Simulation summary

At the r2SCAN with half a core hole level, an O atom (neighbours Ga at 1.85 Å (which has 5 O), Ga at 2.02 Å (5 O), In at 2.09 Å (6 O)) in amorphous In-Ga-Zn oxide (In:Ga:Zn = 2:3:1) (defect-free, quenched sample 2, 1 eV broadening, energy scale calibrated to ZnO's measured peak) (remark: such values missed their lab check; a learned potential made the glass) shows an onset energy of the oxygen K-edge NEXAFS spectrum at the 0.25 Mb level of 531.71 eV, an O K-edge XAS centroid (528–548 eV) of 538.98 eV, a location of the 1st of 4 maxima in the O K-edge absorption cross-section of 533.5 eV, a photon energy of O K-edge absorption peak 2 of 4 of 536.1 eV, an E_peak (O K-edge absorption, peak 3 of 4) of 540.2 eV and an oxygen K-edge absorption peak energy (4th of 4 peaks) of 543.1 eV.